Computed values

Li4Cr3FeO8 in C2 / DFT-r2SCAN / net magnetic moment μ 0.12 μB per atom
cesium strontium iodide (CsSrI3) in Pm-3m / PET-OMat-S (machine-learned potential) / polycrystalline shear modulus in the Voigt-Reuss-Hill approximation 5.20 GPa / Young's modulus (Voigt–Reuss–Hill average) 13.73 GPa / C11 29.55 GPa / C12 4.44 GPa / C44 2.60 GPa / Voigt-Reuss-Hill Poisson ratio ν_VRH 0.321